Simulation summary

formula & system & theory & remark & dissociation energy D_0 [eV] \\
\hline
gas-phase dissociation SeCl(NMe2)⁻ (in loosely held pieces) → SeCl + NMe2⁻ & - & ωB97M-V//ωB97X-D3(BJ) & not checked against measurements & 3.46 \\
the gas-phase dissociation TiCpF3⁺ → TiF3 + Cp⁺ & - & ωB97M-V//ωB97X-D3(BJ) & not checked against measurements & 1.92 \\
removal of one neutral chlorine atom from gaseous SiCl3⁻ to leave SiCl2⁻ & - & ωB97M-V//ωB97X-D3(BJ) & not checked against measurements & 4.65 \\
the gas-phase dissociation Co(NH2)(chd)⁻ → Co(NH2)⁻ + chd & chd: 1,3-cyclohexadiene & ωB97M-V//ωB97X-D3(BJ) & not checked against measurements; a ground state's spin is unsure & 1.40 \\
gas-phase dissociation BH(NMe3)⁺ → B(NMe3) + H⁺ & - & ωB97M-V//ωB97X-D3(BJ) & not checked against measurements & 11.44 \\
gas-phase dissociation GaBr3(NHMe2)⁺ → GaBr2(NHMe2) + Br⁺ & - & ωB97M-V//ωB97X-D3(BJ) & not checked against measurements & 6.23 \\
gas-phase dissociation GeCl3(NEt2)⁻ → GeCl2(NEt2)⁻ + Cl & - & ωB97M-V//ωB97X-D3(BJ) & not checked against measurements & 2.11 \\
the gas-phase dissociation ZrF(NMe2)2⁺ → ZrF(NMe2)⁺ + NMe2 & - & ωB97M-V//ωB97X-D3(BJ) & not checked against measurements & 4.24 \\